Simulation summary

Task: estimate the DD-r2SCANH with spin-orbit coupling result for HI2La [No. 194].
Answer: offset of the lowest direct gap above the band gap computed with DD-r²SCANH 0.06 eV